Calculated properties

[DFT (r2SCAN)] Rb2Ca2Si3O9 (Pc, monoclinic): elastic constant (C44) = 33.0 GPa, elastic constant (C55) = 30.2 GPa, elastic constant (C66) = 29.5 GPa, elastic constant (C15) = 0.2 GPa, elastic constant (C25) = -8.2 GPa, elastic constant (C35) = -6.0 GPa
[DFT (r2SCAN)] Hf5MoN6 (C2/m, monoclinic): elastic constant (C11) = 479 GPa, elastic constant (C12) = 182 GPa, elastic constant (C13) = 205 GPa, elastic constant (C22) = 450 GPa, elastic constant (C23) = 212 GPa, elastic constant (C33) = 432 GPa
[DFT (r2SCAN)] Ni2FeAl (I4/mmm, tetragonal): plasma frequency = 6.44 eV, rms Fermi velocity = 4.07 ×10⁵ m/s, resistivity times mean free path = 7.94 ×10⁻¹⁶ Ω m², lowest plasma frequency = 6.36 eV, highest plasma frequency = 6.59 eV, resistivity times mean free path along best axis = 7.75 ×10⁻¹⁶ Ω m²
[r2SCAN+rVV10] C22H26F4I2N4O2 (P-1, triclinic): bulk modulus = 14 GPa
[DFT (r2SCAN)] La2AlSn (Amm2, orthorhombic): unscreened plasma energy of free electrons = 2.47 eV, least unscreened plasma energy over polarisations = 1.68 eV, lowest plasmon = 12.09 eV, sunlight absorbed by an opaque piece = 52 %, daylight through a 10 nm film = 25 %, width of hyperbolic range = 0.00 eV
[DFT (r2SCAN)] Y3Fe4Ge4 (C2/m, monoclinic): plasma frequency = 1.46 eV, rms Fermi velocity = 1.77 ×10⁵ m/s, resistivity times mean free path = 46.1 ×10⁻¹⁶ Ω m², lowest plasma frequency = 1.15 eV, highest plasma frequency = 1.70 eV, resistivity times mean free path along best axis = 38.8 ×10⁻¹⁶ Ω m²
[r2SCAN+rVV10] BaMnC (P4/nmm, tetragonal): log moment slope with log volume = 0.27, hydrostatic bulk modulus = 53.2 GPa
[DFT (r2SCAN)] Ag2Au7Al2 (Imm2, orthorhombic): states at the Fermi level = 0.26 per eV per atom
[DFT (r2SCAN)] ZrTaCo2 (Amm2, orthorhombic): field gradient Vzz (Zr) = 4.64 ×10²¹ V/m², field gradient's asymmetry (Zr) = 0.53, quadrupole coupling size (Zr) = 19.7 MHz, highest NQR line (Zr) = 5.64 MHz, field gradient Vzz (Ta) = 4.69 ×10²¹ V/m², field gradient's asymmetry (Ta) = 0.14
[r2SCAN+U] CuHg2NiF8 (P-1, triclinic): electron mass (at 17° from [1−10]) = 0.51 m_e, electron mass (at 13° from [011]) = 0.61 m_e, electron mass (at 11° from [11−1]) = 0.71 m_e
[DFT (r2SCAN)] Ba6Ga2O (P21/c): volume = 39 Å³ per atom
[DFT (r2SCAN)] Y2Ni3ZnSi4 (P-4m2, tetragonal): resistivity times mean free path along worst axis = 32.0 ×10⁻¹⁶ Ω m²